Calculations on an O atom (bonded to 4 In; 3.57 Å from the defect) at an O vacancy (charge +2; the missing O was bonded to 3 In and 1 Ga; nearest metals Ga at 2.3 Å, In at 2.6 Å, In at 2.6 Å, In at 2.6 Å and Zn at 2.7 Å) in amorphous multicomponent oxide with In, Ga and Zn cations in a mole ratio of 4:1:1 with LAK on r2SCAN geometries (remark: such values missed their lab check; a learned potential made the glass) yield a quadrupole coupling C_Q of ¹⁷O of 2.60 MHz.
With rev-vdW-DF2, we obtain for an ordered monolayer of the alkyne C12H5F17 (R-C≡CH → RCC* + ½ H2, R = 1H,1H,2H,2H-perfluorodecyl) on clean Ag(111) (remark: this kind of calculation missed its lab check) a packing density with the lowest energy per molecule (out of 2.32, 2.78 and 3.47) of 3.47 molecules/nm².
With r2SCAN+rVV10, we obtain for the band of the O-C stretch of CH bonded to two C and O (mixed with the C-C stretch of CH3 bonded to C; one mode per cell) at the reacting site after the step AlMe2(OiPr) → AlMe(OiPr)* + Me* on bare Mo(110) (1.1 nm² cell) (remark: such values missed their lab check in r2SCAN+rVV10; the product may have lower forms) a harmonic wavenumber of 824 cm-1 and a harmonic wavenumber with D in place of H of 726 cm-1.
With LAK on r2SCAN geometries, we obtain for an In atom (bonded to 5 O and 1 H; to 5 O without the defect; 1.82 Å from the defect) at interstitial H (charge -1; as H on metal; nearest metals In at 1.8 Å, In at 1.8 Å, In at 3.2 Å, In at 3.5 Å and In at 3.6 Å) in amorphous In-Zn oxide (In:Zn = 2:1) (remark: such values missed their lab check, which had only other elements; a learned potential made the glass; usually not the lowest form at this charge; includes a lasting rearrangement of the glass) a quadrupole coupling C_Q of ¹¹⁵In of 192 MHz.
Calculations on a sodium–zinc defect pair (Na_i–Zn_Si) in c-Si (net spin 1 μB at charge 0 and 0 μB at charge -1) with DD-r2SCAN (remark: such values missed their lab check) yield an emission width at 0 K (electron capture at charge 0) of 0.17 eV and an emission width at 0 K (hole capture at charge -1) of 0.05 eV.
With PBEsol ΔSCF on r2SCAN geometries, we obtain for a sulfur–nitrogen defect pair (S_O–N_O) in monoclinic Ga2O3 (charge -1, on the O site with 4 Ga at 1.87 to 2.07 Å and the O site with 3 Ga at 1.84 to 1.94 Å, atom: N with 4 Ga at 1.85 to 1.99 Å, part of the defect) (remark: such values missed their lab check) a core-level N 1s binding-energy shift (relative to N on O's site at charge -1) of 0.03 eV.
Calculations on N at a subsurface interstitial site of the Si-terminated C49-TiSi2(021) surface (axes a < c < b, 1.2 N atoms/nm², most stable site up to 2.37 Å deep) with rev-vdW-DF2 (remark: this method missed its lab check on pure metals; the real surface would probably be partly covered by its own adatoms) yield an absorption energy (N taken from gaseous NH3 minus 3/2 H2, negative if exothermic) of 1.11 eV and an energy relative to N on the surface of 1.59 eV.
Calculations on La on Hf's site next to interstitial H in HfZrO4 [Pc] (polar orthorhombic phase, Hf and Zr in alternate (001) planes, charge +1, spin 1/2, about C1 symmetry, nucleus: Zr with 7 O at 2.02 to 2.30 Å, 4.01 Å from the atom with the most spin) with HSE06 (remark: a lower, rearranged state exists) yield a quadrupole coupling eQVzz/h of ⁹¹Zr of 25.7 MHz, a field-gradient asymmetry η of 0.40, a net spin on the atom (in its Voronoi cell) of 0.008 electrons, a net s spin on the atom (in its PAW sphere) of 0.002 electrons, a net p spin on the atom (in its PAW sphere) of 0.003 electrons and a net d spin on the atom (in its PAW sphere) of 0.002 electrons.
With rev-vdW-DF2, we obtain for an Cu_6 cluster adsorbed on the α-cristobalite SiO2(101) surface at a coverage of 4.9 single silanols/nm² (lowest form found, unreacted with the surface) (remark: the same calculation in r2SCAN+rVV10 missed its lab check; the intact adatom is only metastable; a cluster changed between flat and heaped in this method; the flat form isn't level) a binding energy per atom against isolated adatoms (positive if bound) of 1.61 eV.
Calculations on C on O's site next to Mg on Al's site in α-Al2O3 [R-3c] (in its lowest form at each charge) with DD-r2SCAN (remark: the supercell may bias an open shell's anisotropy; not checked against measurements) yield a slope of the formation energy with tensile biaxial strain in the (001) plane (charge -1, Fermi level at the valence band top) of -329 meV/%, a slope of the formation energy with tensile strain under uniaxial stress along [100] (charge -1, Fermi level at the valence band top, minimum over orientations) of -146 meV/% and a slope of the formation energy with tensile strain under uniaxial stress along [100] (charge -1, Fermi level at the valence band top, maximum over orientations) of -88 meV/%.
Calculations on an O atom (neighbours Ga at 1.84 Å (which has 4 O), Ga at 1.88 Å (4 O), Ga at 1.92 Å (5 O); 1.85 Å from the defect) at an O vacancy (charge +2; the missing O was bonded to 2 Ga and 1 Zn; nearest metals Ga at 1.9 Å, Ga at 2.2 Å, Zn at 2.5 Å, Ga at 3.4 Å and Ga at 3.5 Å) in non-crystalline Ga-Zn oxide of metal composition Ga:Zn = 2:1 with r2SCAN (remark: such values missed their lab check; a learned potential made the glass) yield a quadrupole coupling C_Q of ¹⁷O of 5.36 MHz and a field-gradient asymmetry η of 0.48.
Calculations on the gas-phase dissociation MgCp(SiH3) → MgCp + SiH3 with PBE0-D3(BJ)//ωB97X-D3(BJ) (remark: not checked against measurements) yield a bond dissociation energy at 0 K of 2.54 eV.
With rev-vdW-DF2, we obtain for gaseous Co(C8H15N2O)2 (C8H15N2O has SMILES CC([O-])=C(C)N=NC(C)(C)C) (from the crystal with space group P21212, 6 formula units per primitive cell) a dipole moment of 0.34 D, a mean Co-O bond length of 1.909 Å and a mean Co-N bond length of 1.910 Å.
Calculations on a surface Ru atom (bonded to 9 Ru, and to Cl of the adsorbate; 1.2 Å below the adsorbate-free surface's top heavy atom; one of 4 alike) beside reacted WCl6 (split into Cl4W (on O and Ru) and 2 × Cl (on Ru)) on O-precovered Ru(0001) (0.25 ML, hcp sites, 2×2) (coverage 0.99 per nm²) with PBEsol ΔSCF on r2SCAN+rVV10 geometries (remark: its lab check passed, but had no case like this; other products may be lower) yield a core-level Ru 3d5/2 binding energy (from the Fermi level, calibrated to one measured line) of 279.63 eV and a core-level Ru 3d5/2 binding-energy shift (relative to the substrate's own line) of -0.36 eV.
With r2SCAN, we obtain for an O atom (bonded to 3 Ga; 2.78 Å from the defect) at an O vacancy (charge 0; the missing O was bonded to 3 Ga; nearest metals Ga at 1.5 Å, Ga at 1.8 Å, Ga at 2.4 Å, Zn at 3.2 Å and Ga at 3.5 Å) in amorphous Ga-Zn oxide (Ga:Zn = 5:1) (remark: not checked against measurements; a learned potential made the glass; with the core hole its sign may differ) an initial-state O 1s binding-energy shift (relative to its element's mean in the defect-free film) of 0.34 eV and an initial-state O 1s binding-energy shift (relative to the same atom without the defect) of -0.24 eV.
With r2SCAN+rVV10, we obtain for the etch step (*Ge)SiBr3 + HF(g) + H2O(g) → *GeH + H2O(g) + SiBr3F(g) (HF breaking the last Si-Ge back bond, with H2O as the proton's relay) on Ge(111), with one H on each top Ge atom (1.25 nm² cell) (remark: this method missed its lab check on barriers; a higher saddle may lie on the way; the saddle covers only a later part of the step) an activation barrier (from the adsorbed state) of 1.65 eV and a transition-state energy (relative to the separated reactants) of 0.81 eV.
Calculations on a Ga atom (bonded to 5 O at 1.87 to 2.02 Å) in non-crystalline In-Ga oxide of metal composition In:Ga = 2:1 (defect-free, quenched sample 8) with HSE06 on r2SCAN geometries (remark: such values missed their lab check; a learned potential made the glass) yield a quadrupole coupling C_Q of ⁷¹Ga of -11.0 MHz.
With RPBE//r2SCAN+rVV10, we obtain for the reaction Zn* + 2 F* + 2 HBr(g) → ZnBr2(g) + 2 HF(g) at the added Zn atom (originally bonded to 5 F) on ZnF2 (110) with one ZnF2 unit added (1.65 nm² cell) (remark: r2SCAN+rVV10 missed its lab check on which materials etch) an overall reaction energy per atom removed of -0.83 eV.
Calculations on an O atom (neighbours Zn at 1.95 Å (which has 4 O), Zn at 2.00 Å (4 O), Ga at 2.04 Å (4 O), Zn at 2.05 Å (4 O); 2.57 Å from the defect) at interstitial H (charge -1; as H on metal; nearest metals Ga at 1.7 Å, Zn at 1.7 Å, Ga at 2.6 Å, Zn at 2.9 Å and Zn at 3.3 Å) in non-crystalline Ga-Zn oxide of metal composition Ga:Zn = 1:2 with HSE06 on r2SCAN geometries (remark: such values missed their lab check; a learned potential made the glass; usually not the lowest form at this charge) yield a quadrupole coupling C_Q of ¹⁷O of 2.90 MHz and a field-gradient asymmetry η of 0.40.
With RPBE on rescaled r2SCAN geometries, we obtain for Ar trapped at a vacancy of Ru in RuSi [Pm-3m] (Ar next to 8 Si and 6 Ru) (remark: not checked against measurements; the small cell strains the interstitial, raising its energy) a binding energy of interstitial Ar to the vacancy (positive if they attract, without zero-point energy) of 4.76 eV and a binding energy of interstitial Ar to the vacancy (positive if they attract, with zero-point energy from r2SCAN) of 4.77 eV.
Calculations on an ordered monolayer of the carboxylic acid C9H18O2 (R-COOH → RCOO* + H*, R = octyl, H* on a surface anion) on bare wurtzite ZnO(10-10) with r2SCAN+rVV10 on rev-vdW-DF2 geometries (remark: this kind of calculation missed its lab check) yield a packing density with the lowest energy per molecule (out of 2.98, 3.98 and 4.47) of 2.98 molecules/nm².
Calculations on Na on In's site in InAl3As4 [P-43m] (an ordered alloy) with DD-RSH-CAM (remark: a further charge may be stable) yield a highest stable charge of 0.00 e and a lowest stable charge of -2 e.
With r2SCAN+rVV10, we obtain for Ga-doped rocksalt ZnO with Ga on 12.5% of cation sites and charge-compensating cation vacancies on 6.25% (stress-free, one quasi-random Zn39Ga6O48 cell) an effective coordination number of Zn of 5.7, a mean bond length of Zn of 2.109 Å, an effective coordination number of Ga of 5.8, a mean bond length of Ga of 2.004 Å, an effective coordination number of O of 5.4 and a mean bond length of O of 2.092 Å.
With a collision-limit estimate on ωB97M(2)//PBE0-D3(BJ), we obtain for the gas-phase reaction LaCp2(NH2) → LaCp2 + NH2 (remark: not checked against measurements) a log10 of an upper bound on the high-pressure rate constant in s⁻¹ (200 °C) of -25.7, a log10 of an upper bound on the high-pressure rate constant in s⁻¹ (300 °C) of -18.2 and a log10 of an upper bound on the high-pressure rate constant in s⁻¹ (400 °C) of -12.8.
With optB86b-vdW on r2SCAN geometries, we obtain for Ga migration by the vacancy mechanism in ZrB2 [P6/mmm] (on Zr's site, paired with a vacancy of Zr) (remark: not checked against measurements; activation energies built on it missed their lab check) a migration barrier (within the (001) plane) of 4.64 eV, a upper bound on the migration barrier (in all three dimensions) of 8.54 eV and a top of the highest hop in which the guest moves (above the lowest guest-vacancy pair) of 4.64 eV.
Calculations on substitutional tin on the zinc site (Sn_Zn) in zinc-blende ZnS (in its lowest form at each charge) with DD-r2SCAN (remark: not checked against measurements) yield an isotropic principal value of the elastic dipole (positive if it expands the crystal) (charge +2, Fermi level at the valence band top) of 9.4 eV.
With PBEsol on r2SCAN geometries, we obtain for Sc on Si's site in Ni2Si [Pnma] (rich limits set by the pure elements or spontaneous vacancies, ignoring other compounds) (remark: not checked against measurements) a solution energy (Ni-rich, Sc from bulk Sc) of -1.07 eV and a solution energy (Si-rich, Sc from bulk Sc) of 0.80 eV.
Calculations on gaseous CoCl2(thf) (name: dichloro(tetrahydrofuran)cobalt) with ωB97M-V//ωB97X-D3(BJ) yield a Co 3d share of the extra electron's orbital in the fragmented anion of 68 %, a Co 4s share of the extra electron's orbital in the fragmented anion of 29 % and a root-mean-square radius of the extra electron's orbital in the fragmented anion of 1.3 Å.
Calculations on In–O bond rupture by aqueous HF attack on indium silicate modeled as the [In(OH)3–OSi(OH)3]⁻ cluster (3 further explicit waters, etchant at 1 mol/L, a path on which the metal first binds the new group) with r2SCAN-D4/SMD//B3LYP-D4 (remark: this method missed its lab check; includes the metal's uptake of water; the metal may hold too few waters; forms with a further bridge, which can be much lower, were left out) yield a Gibbs energy of the first transition state relative to the separated reactants (In-F forms, 25 °C) of -25.7 kJ/mol, a Gibbs energy of the second transition state relative to the separated reactants (2 H transfers, 25 °C) of -31.8 kJ/mol and a Gibbs energy of the third transition state relative to the separated reactants (In-O breaks, 25 °C) of -24.2 kJ/mol.
Calculations on substitutional Ti on the Al site at a pure-screw threading dislocation (b = c) in AlN [P63mc, hexagonal] (Burgers vector [0001], line along [0001], lowest core structure found, one defect per 10.0 Å of line) with HSE06 on r2SCAN geometries (remark: not checked against measurements) yield a transition level above the bulk valence band (0/-1, in the bulk) of 4.93 eV.
Calculations on a Ga atom (bonded to 4 O; 2.44 Å from the defect) at interstitial H (charge -1; as H on metal; nearest metals Ga at 1.6 Å, Ga at 2.3 Å, Ga at 2.4 Å, Ga at 2.8 Å and Ga at 3.0 Å) in non-crystalline In-Ga oxide of metal composition In:Ga = 1:5 with r2SCAN (remark: not checked against measurements; a learned potential made the glass; usually not the lowest form at this charge; without the cell's charged background, about 0.2 eV higher per unit of positive charge; with the core hole its sign may differ) yield an initial-state Ga 1s binding-energy shift (relative to its element's mean in the defect-free film) of -0.59 eV and an initial-state Ga 1s binding-energy shift (relative to the same atom without the defect) of -0.10 eV.
Calculations on a silicon–phosphorus defect pair (Si_Hf–P_Si) in zircon-type HfSiO4 (charge 0, spin 1/2, about C1 symmetry, nucleus: O with 1 Si at 1.59 Å and 1 Hf at 2.07 Å, 2.33 Å from the atom with the most spin) with HSE06 yield a net p spin on the atom (in its PAW sphere) of 0.020 electrons.